First-principles data

crystal & symmetry & case & theory & remark & result & expt. \\
\hline
6R-CaSi2 & R-3m & (11-20) surface, 3.9 Å film & r²SCAN & - & work function 3.66 eV & - \\
MnP-type ZrTe & - & (010) surface, d_slab = 7.5 Å & LDA & - & density of states within about 0.2 eV of the Fermi level 0.700 states/eV per atom & - \\
CsCl-type TlCa & Pm3̄m, No. 221 & neutral hydrogen interstitial, Tl-rich environment, 32 atoms per supercell & r2SCAN+D4 & - & defect formation energy 0.26 eV & - \\
InSc₂N₃ & P2₁/m, No. 11 & (100) surface, d_slab = 5.5 Å & PBEsol & - & surface energy 2.43 J/m2 & - \\
LiFeP & P4/nmm & - & PBE & - & lattice constant a 3.689 Å; lattice constant c 5.868 Å; density 3.899 g/cm³; mean distance to the nearest neighbour 2.347 Å; shortest distance between two atoms 2.210 Å & a = 3.692, c = 6.031 Å (anti-PbFCl structure) \\
Co & - & thin film exposing the (0001) face, thickness: approx. 14 Å & r²SCAN & - & work function 4.97 eV & - \\
CoICl & - & sheet & PBE & - & mean distance to the nearest neighbour 2.455 Å; height between the outermost atoms 3.235 Å; lattice constant a 3.740 Å; lattice constant b 6.397 Å; mean distance from Cl to its 3 nearest neighbours 2.427 Å; mean distance from I to its 3 nearest neighbours 2.688 Å & - \\
TiPS₃ & R3̄, No. 148 & freestanding sheet, 1-layer slab & PBE+D3(BJ) & - & cleavage energy 0.44 J/m2 & - \\
TiCo & Pm3̄m, No. 221 & (110) surface, d_slab = 16.6 Å & PBEsol & - & mean distance to the nearest neighbour 2.493 Å; distance between the film's outermost nuclei 14.67 Å; shortest distance between two atoms 2.346 Å & - \\
NbTiZrN₃ & Imm2, No. 44 & neutral zirconium-on-titanium antisite defect, 30-atom supercell & PW91 & - & density of states within about 0.4 eV of the Fermi level 0.386 states/eV per atom & - \\
L12-ordered PtFe₃ & - & (111) surface, d_slab = 8.5 Å & LDA & - & work function 5.28 eV & - \\
PbSiGe₂ & R3m, No. 160 & - & PBE & - & density of states within about 0.4 eV of the Fermi level 0.171 states/eV per atom & - \\
ReMo₃ & P4/mmm, No. 123 & neutral missing molybdenum atom (next to 8 Mo), 32-atom supercell & r²SCAN & - & mean outward shift of the defect site's first shell of neighbours -0.017 Å; largest shift of a host atom 0.032 Å & - \\
WMoS3Te & P3m1 & Sb substituting for W, 1 in 4 & r2SCAN+rVV10 & doubtful: it includes the strain energy of another functional's geometry & substitution energy 4.52 eV & - \\
rhombohedral TiBaO₃ & - & nitrogen dopant on an oxygen site, x_N = 16.7% & PBE & - & net spin moment of the cell 1 μB; largest spin moment on one atom 0.282 μB & - \\
GaIn₂Sb₃ & Imm2, No. 44 & - & PBEsol & - & lowest optical phonon at the zone centre (negative if imaginary) 36.83 cm⁻¹ & - \\
YOCl & P4/nmm & S substituting for Cl, under -1.5% of biaxial strain in the (001) plane, 1 in 8 & PBEsol & - & lattice constant a 3.806 Å; lattice constant c 6.768 Å; mean distance from the doped site to its 18 nearest neighbours 3.266 Å; change in volume per atom 0.610 % & - \\
AgIrSi₂ & Pmn2₁, No. 31 & cobalt dopant on an iridium site, x_Co = 25% & PW91 & - & density of states within about 0.4 eV of the Fermi level 0.370 states/eV per atom & - \\
Mg₃SeTe₂ & I4̄m2, No. 119 & neutral missing magnesium atom (next to 4 Te), 30-atom supercell & r²SCAN & - & mean outward shift of the defect site's first shell of neighbours -0.248 Å; largest shift of a host atom 0.304 Å & - \\
In₃Al₃P₅As & P1, No. 1 & - & PBE+D3(BJ) & doubtful: it includes the strain energy of another functional's geometry & energy of formation -0.35 eV/atom & - \\
SiGe & P3m1, No. 156 & - & rev-vdW-DF2 & - & calculated widest gap near the Fermi level 0.413 eV; calculated gap between filled and empty levels 0.413 eV & Si0.5Ge0.5 (alloy, amorphous): optical gap 1.43 eV (film, hydrogenated a-Si,Ge:H, about 50 at.% Ge, magnetron sputtered, Tauc plot) \\
KAlF4 & I-4m2 & (100) surface, 11.0 Å film & PW91 & doubtful: it includes the strain energy of another functional's geometry & surface energy 0.25 J/m2 & - \\
β-Si3N4 & P63/m & Se substituting for N (site 1 of 2), 1 in 16 & PBE & - & largest spin moment on one atom 0.050 μB & - \\
HgCu₂Br₄ & I4̄2m, No. 121 & cadmium dopant on a mercury site, 1 out of 5 & HSE06 & - & calculated gap between filled and empty levels 1.624 eV & - \\
Ge₂Si & I4̄m2, No. 119 & neutral copper interstitial, Si-rich environment, 30 atoms per supercell & WC & doubtful: it includes the strain energy of another functional's geometry & defect formation energy 1.65 eV & - \\
1T-TiSe₂ & P3̄m1, No. 164 & freestanding sheet, 1-layer slab & PBE & - & work function 5.31 eV & - \\
K4ZnPAs & R3m & - & PBEsol & - & shear modulus (Hill average) 8.53 GPa; Young's modulus (Hill average) 22.07 GPa; elastic constant C11 32.19 GPa; elastic constant C12 10.66 GPa; elastic constant C13 7.86 GPa & - \\
Rh3IrO8 & C2/m & In substituting for Rh (site 1 of 2), 1 in 6 & PBE & - & lattice constant a 9.162 Å; lattice constant b 6.329 Å; lattice constant c 4.581 Å; mean distance from the doped site to its 6 nearest neighbours 2.121 Å; change in volume per atom 3.207 % & - \\
Hf3ZrS4Se4 & Pm & - & PBE+D3(BJ) & - & volume 23.1 Å³/atom & - \\
Au₂In₃CuNi₆ & Pmm2, No. 25 & - & PET-OMat-S (machine-learned potential) & - & energy of formation 0.00 eV/atom & - \\
SnGeO4 & I41md & (110) surface, 7.0 Å film & PBE+D3 & - & electron affinity 6.29 eV & - \\
CaI₂ & Pnnm, No. 58 & (001) surface, d_slab = 9.1 Å & r²SCAN & - & calculated band gap 4.37 eV & bulk CaI2 (P-3m1): band gap 6.0 eV \\